Simulation summary

Within r2SCAN meta-GGA, η-carbide-type Ti3Cu3O is found to have a total magnetic moment per atom of 0.20 Bohr magnetons per atom. Within r2SCAN meta-GGA, Mg2Ta2V2O9 in No. 165 is found to have a total magnetic moment per atom of 0.00 Bohr magnetons per atom. Be3GeSiON4 in Imm2 was studied in HSE06 hybrid DFT, where its total magnetic moment per atom equals 0.00 Bohr magnetons per atom. Within r2SCAN meta-GGA, chalcopyrite MgGeP2 is found to have a total magnetic moment per atom of 0.00 Bohr magnetons per atom.